Within GGA-PBEsol, a neutral Nb-on-Y antisite (site 1 of 2) in Y2TaNbO8 [C2] (24-atom cell) (remark: doubtful: the moment doesn't fit the electron count, so bands are partly filled on this k-mesh) is found to have a net spin moment of the cell of 1.663 μB and a largest spin moment on one atom of 0.987 μB. Within GGA-PBE, a Cu atom occupying a Zn lattice site (site 1 of 3) in Cd3Zn3S5Te [P3m1] (1 in 9) (remark: doubtful) is found to have a substitution energy of 1.56 eV. Zn substituting for Pt in SrPdPtAs2 [Cmme] (1 in 6) was studied in SCAN (remark: doubtful: it includes the strain energy of another functional's geometry), where its substitution energy equals 1.09 eV. Within LDA, Li2Nb2N3F3 [C2] is found to have a mean electron mass of 1.40 m_e.